DFT results

When electrons as charge carriers in C2H9NO6P2 [P-1] is calculated with HSE06 with spin–orbit coupling, the (PF/τ)_max (300 K) is 3.7 ×10¹⁰ W/(m K² s), the (PF/τ)_max (600 K) is 9.5 ×10¹⁰ W/(m K² s) and the (PF/τ)_max (900 K) is 15 ×10¹⁰ W/(m K² s).